Simulation summary

chalcopyrite CuInS2 (I-42d) (-3% biaxial strain in the (100) plane) was studied in B3LYP, where its theoretical bandgap equals 1.45 eV. Experiment gives unstrained CuInS2 (chalcopyrite, I-42d) a band gap of 1.55 eV (direct).